Simulation summary

DFT (r2SCAN) gives NaRa3Ti5Ta3O21 [Cmc21] a calculated minimum vertical gap between the valence and conduction bands of 2.70 eV. r2SCAN+rVV10 predicts that Sc2(SeO3)3 (scandium selenite) [P63/m] has a maximum acousto-optical figure of merit n⁶p²/(ρv³) for longitudinal sound waves of 21.32 10⁻¹⁵ s³/kg, a largest Brillouin scattering figure of merit n⁷p²/ρv of 389.3 10⁻⁹ m² s/kg, an orientation-averaged dn/dp of 29.91 10⁻³ per GPa and a stress-optical constant C_max of 8.20 per TPa. DFT (r2SCAN) predicts that K2ZnSi2O6 [C2221] has a high-frequency dielectric constant of 2.55, a frequency of the lowest-lying optic mode at the zone centre of 40 cm⁻¹, a highest zone-centre phonon wavenumber with the longitudinal-optical (LO) correction of 1079 cm⁻¹, a lowest IR-active phonon frequency of 40 cm⁻¹ and a zero-frequency birefringence of 0.46. DFT (r2SCAN) gives Dy2AlGe [Amm2] a formation energy from the elements of -0.80 eV per atom. B3LYP predicts that Zn2SiS4 [I-4] has a calculated E_gap of 3.84 eV. DFT (r2SCAN) predicts that Sc3HfN4 [Pm-3m] has a crystallographic density Dx of 6.75 g cm⁻³, a formation energy ΔEcp relative to the most competing phases of -1 meV atom⁻¹, an atomisation energy per atom of 6.88 eV per atom and a density of states at the Fermi level of 0.14 per eV per atom. DFT (PBEsol) predicts that antiperovskite Er3TlC (remark: 4f moments left out) has a net magnetic moment μ of 0.00 μB/atom. DFT (r2SCAN) predicts that the (110) surface of MgBe2Te3 [Cmc21] has an E_surf of 0.33 J m-2.